{"formula": "monoclinic CdPb2S3", "sg": "C2/m, no. 12", "xc": "DD-r²SCANH with spin-orbit coupling", "calculated band gap [eV]": 1.38}
{"formula": "monoclinic Hf2O5SeZr", "sg": "P2_1/c, no. 14", "xc": "hybrid DFT (HSE06)", "calculated band gap [eV]": 2.51}
{"formula": "monoclinic F4In2O2", "sg": "C2/m, no. 12", "xc": "G0W0 with spin-orbit coupling", "calculated band gap [eV]": 4.86}
{"formula": "orthorhombic BiHfO6Ta", "sg": "Pna2_1, no. 33", "xc": "hybrid DFT (HSE06)", "calculated band gap [eV]": 4.83}
{"formula": "orthorhombic CuK2Se4V", "sg": "Fddd, no. 70", "xc": "DD-r²SCANH with spin-orbit coupling", "calculated band gap [eV]": 1.70}
{"formula": "SiSe2", "sg": "P21/c", "xc": "hybrid DFT (HSE06)", "calculated band gap [eV]": 3.09, "lab value": "SiSe2 (phase not stated): band gap = 2.4 eV"}
{"formula": "monoclinic phosphorus(III) oxide", "sg": "P2_1, no. 4", "xc": "HSE06+D3", "calculated band gap [eV]": 1.85}
{"formula": "tetragonal Cu4O5W", "sg": "I-4, no. 82", "xc": "r²SCAN+U+rVV10", "calculated band gap [eV]": 0.66}
{"formula": "cubic GeSc2Se4", "sg": "Fd-3m, no. 227", "xc": "hybrid DFT (HSE06)", "calculated band gap [eV]": 1.26}
{"formula": "trigonal As6Ca12HgPb3Se10Sn4", "sg": "P-3m1, no. 164", "xc": "hybrid DFT (HSE06)", "calculated band gap [eV]": 0.00}
{"formula": "rhombohedral Mg4N2S", "sg": "R-3m, no. 166", "xc": "hybrid DFT (HSE06)", "calculated band gap [eV]": 1.66}
{"formula": "rhombohedral Ca8Sn2Te9", "sg": "R-3m, no. 166", "xc": "hybrid DFT (HSE06)", "calculated band gap [eV]": 0.00}
{"formula": "orthorhombic OS4Zn5", "sg": "Cmc2_1, no. 36", "xc": "DFT (r2SCAN)", "calculated band gap [eV]": 1.93}
{"formula": "rhombohedral barium aluminum tantalate", "sg": "R-3m, no. 166", "xc": "hybrid DFT (HSE06)", "calculated band gap [eV]": 5.04}
{"formula": "monoclinic CCdI2O2", "sg": "P2_1/c, no. 14", "xc": "r²SCAN+rVV10", "calculated band gap [eV]": 2.85}
{"formula": "rhombohedral ordered Sr0.5Ca0.5O", "sg": "R-3m, no. 166", "xc": "DD-RSH-CAM with spin-orbit coupling", "calculated band gap [eV]": 6.54}